{"compound": "Y2Mg3Pd4", "space_group": "P-3m1", "method": "DFT (r2SCAN)", "Re(ε) at 633 nm": -5.5, "ε_2 at 633 nm": 7.3}
{"compound": "V5Ru6Rh", "space_group": "Immm", "method": "DFT (r2SCAN)", "Re(ε) at 633 nm": 9.1, "ε_2 at 633 nm": 51}
{"compound": "TiTa2Pt", "space_group": "Ama2", "method": "DFT (r2SCAN)", "Re(ε) at 633 nm": -5.3, "ε_2 at 633 nm": 38}
{"compound": "HfFe4Ag", "space_group": "F-43m", "method": "DFT (r2SCAN)", "Re(ε) at 633 nm": -6.0, "ε_2 at 633 nm": 21}
{"compound": "PdPt3As", "space_group": "Cmcm", "method": "DFT (r2SCAN)", "Re(ε) at 633 nm": -5.2, "ε_2 at 633 nm": 18}
{"compound": "Sr2Pd4ZnIn3", "space_group": "P-4m2", "method": "DFT (r2SCAN)", "Re(ε) at 633 nm": -12, "ε_2 at 633 nm": 11}
{"compound": "LaPdZn2Al", "space_group": "Imm2", "method": "DFT (r2SCAN)", "Re(ε) at 633 nm": -7.3, "ε_2 at 633 nm": 13}
{"compound": "Li2CdPb", "space_group": "F-43m", "method": "DFT (r2SCAN)", "Re(ε) at 633 nm": 12, "ε_2 at 633 nm": 19}
{"compound": "ThIrIn5", "space_group": "P4/mmm", "method": "DFT (r2SCAN)", "Re(ε) at 633 nm": 1.6, "ε_2 at 633 nm": 25}
{"compound": "PdZn5", "space_group": "Pmmn", "method": "DFT (r2SCAN)", "Re(ε) at 633 nm": -18, "ε_2 at 633 nm": 17}
{"compound": "Hf3Zr3NiSn2", "space_group": "P-62m", "method": "DFT (r2SCAN)", "Re(ε) at 633 nm": 0.70, "ε_2 at 633 nm": 18}
{"compound": "LaMnSi", "space_group": "P4/nmm", "method": "DFT (r2SCAN)", "Re(ε) at 633 nm": 7.2, "ε_2 at 633 nm": 19}
{"compound": "V16SiC4", "space_group": "C2/m", "method": "DFT (r2SCAN)", "Re(ε) at 633 nm": 1.9, "ε_2 at 633 nm": 28}
{"compound": "NaYCu2Sb2", "space_group": "P-3m1", "method": "DFT (r2SCAN)", "Re(ε) at 633 nm": 6.4, "ε_2 at 633 nm": 19}
{"compound": "TmNi4Au", "space_group": "F-43m", "method": "DFT (r2SCAN)", "Re(ε) at 633 nm": -11, "ε_2 at 633 nm": 25}
{"compound": "BaPdPtAl2", "space_group": "P4/nmm", "method": "DFT (r2SCAN)", "Re(ε) at 633 nm": -9.5, "ε_2 at 633 nm": 13}